DFT results

V4W5 (C2/m) by DFT-HSE06 (remark: doubtful: it includes the strain energy of another functional's geometry) => energy of formation -0.1 eV/atom
monoclinic Ga5P2As2Sb (C2), (100) surface, 13.4 Å thin film by DFT-HSE06 => calculated smallest direct gap 1.515 eV
rhombohedral NaScIn2Cl6 (R3), Br at the Cl position (next to 1 Na and 1 Sc), sublattice concentration 1/18 by DFT-PBEsol => calculated widest gap near the Fermi level 2.795 eV, calculated gap between filled and empty levels 2.795 eV
NbPt3Al2 (P4/mmm), (101) surface, 13.7 Å film by OFR2 => work function 4.6 eV